| Formula | System | Functional | Remark | Result |
|---|---|---|---|---|
| an O vacancy with added 2 H near the interface of orthorhombic Hf0.5Zr0.5O2(100) on amorphous Al2O3 | 0.0 Å into the amorphous Al2O3 from interface 1 | HSE | one site in one model; a metastable level; the glass itself may hold the carrier; this method missed its lab check | transition level above valence band of orthorhombic Hf0.5Zr0.5O2 (+2/+1) 4.88 eV; transition level above valence band of orthorhombic Hf0.5Zr0.5O2 (0/-1) 5.27 eV; transition level above valence band of orthorhombic Hf0.5Zr0.5O2 (-1/-2) 5.21 eV |
| single oxygen vacancy near the interface between (100)-oriented orthorhombic Hf₀.₅Zr₀.₅O₂ and the amorphous SiO₂ beneath it | at a depth of 1.9 Å in amorphous SiO₂ from interface 1 | r²SCAN | one site in one model; a metastable level in HSE06; the same calculation in HSE06 missed its lab check | transition level above valence band of orthorhombic Hf0.5Zr0.5O2 (+1/0) 0.33 eV |